| crystal | system | functional | remark | result |
|---|---|---|---|---|
| interstitial H near the interface of Si3N4 on Si(001) | 0.5 Å into the Si from interface 1, bonded to 1 N at charge +1, bonded to 2 Si at charge -1 | r2SCAN meta-GGA | one site in one model; the H stays a proton, with its electrons on the stack's own atoms; the same calculation in HSE06 missed its lab check | effective correlation energy U (charge 0) -0.85 eV |
| near-interface oxygen vacancy in a-Al2O3/a-InGa3Zn2O8 | a-InGa3Zn2O8 side, 2.4 Å from interface 1, local coordination 2 Ga + 2 Zn | TASK | one site in one model; includes a wider rearrangement of the stack; not converged with the cell's size; a lower structure may be missing; the same calculation in HSE06 missed its lab check | effective correlation energy U (charge +1) -1.16 eV |
| interstitial O in a non-crystalline In-Ga-Zn mixed oxide (In:Ga:Zn = 1:3:6 by moles of metal) | at a site where it rests at charge 0 as a peroxide ion, with O bonded to Ga at 1.94 Å, Ga at 1.97 Å, Zn at 2.35 Å, and O bonded to Zn at 2.06 Å, Zn at 2.32 Å, Zn at 2.49 Å | HSE06 (relaxed in HSE06) | a learned potential made the glass; not checked against measurements, and a related check on crystals missed; one site in one model; a lower form of another sort isn't counted | effective correlation energy U -0.83 eV |
| near-interface interstitial H atom in the pseudomorphic Al0.25Ga0.75N-on-GaN(0001) stack | 5.0 Å into the Al0.25Ga0.75N from interface 1, the Ga face, (0001), of GaN against Al0.25Ga0.75N, bonded to 1 Ga + 1 N at charge +1, bonded to 1 Al + 2 Ga at charge -1 | HSE06 hybrid DFT | one site in one model; this method missed its lab check | effective correlation energy U (charge 0) -1.71 eV |
| an interstitial O2 molecule in amorphous In-Ga-Zn oxide (In:Ga:Zn = 4:1:1) | at a site beside a void where it rests at charge 0 as a triplet O2 molecule, with O bonded to no metal, and O bonded to no metal | HISS | a learned potential made the glass; not checked against measurements, and a related check on crystals missed; one site in one model | effective correlation energy U 0.80 eV |
| Si vacancy near the interface of SiO2 on Si(001) under 1.5% biaxial tension | d = 7.6 Å into Si from interface 1, 4 bonded Si neighbours | TASK | one site in one model; the defect moves or rebonds away from this site; the same calculation in HSE06 missed its lab check | effective correlation energy U (charge -1) 0.42 eV |
| self-trapped hole center in the peroxide configuration (q = +2) in a-InGaZnO4 (quench rate 270 K ps⁻¹) | localized within a few Å of an O site at the valence band maximum, originally coordinated by Ga, Zn and In at 1.86, 1.93 and 2.09 Å, respectively | HSE06 hybrid DFT | a learned potential made the glass; not checked against measurements, and a related check on crystals missed; a single hole may be bound too weakly; one site in one model | effective correlation energy U -0.54 eV |
| an O vacancy near the interface of amorphous HfO2 on monolayer WSe2 | 4.2 Å into the amorphous HfO2 from interface 2, at a site bonded to 3 Hf | HSE06+D3(BJ) | one site in one model; a nearby site is lower; a lower state of another sort isn't counted; not converged with the cell's size; a lower structure may be missing; this method missed its lab check | effective correlation energy U (charge +1) -0.68 eV |